1. Cr3 Si10 [P$\bar{1}$]: the learned potential PET-OMATPES, at its own relaxed structure and not DFT's volume V after geometry optimisation with a machine-learned force field 14.11 Å^3/atom, formation energy from a machine learning potential at its own optimized geometries -0.048 eV per atom, MLIP energy above competing phases (MLIP-relaxed structures) 185 meV/atom
2. B1 Hf3 N5 [Pbam]: the learned potential PET-MAD, at its own relaxed structure and not DFT's volume V after geometry optimisation with a machine-learned force field 11.42 Å^3/atom, formation energy from a machine learning potential at its own optimized geometries -1.726 eV per atom, MLIP energy above competing phases (MLIP-relaxed structures) 59 meV/atom
3. Ge11 Nb10 [C2]: the learned potential PET-MAD, at its own relaxed structure and not DFT's volume V after geometry optimisation with a machine-learned force field 16.70 Å^3/atom, formation energy from a machine learning potential at its own optimized geometries -0.276 eV per atom, MLIP energy above competing phases (MLIP-relaxed structures) 162 meV/atom
4. Ge2 Mo2 N5 [P6$_3$/mmc]: the learned potential PET-MAD, at its own relaxed structure and not DFT's volume V after geometry optimisation with a machine-learned force field 11.22 Å^3/atom, formation energy from a machine learning potential at its own optimized geometries -0.347 eV per atom, MLIP energy above competing phases (MLIP-relaxed structures) 8 meV/atom